DFT results

Calculations on W2TeO9 (Cmmm, no. 65) (+1.5% shear strain between [001] and [010]) with DFT-PBE (remark: doubtful) yield an average electron effective mass of 0.26 m0.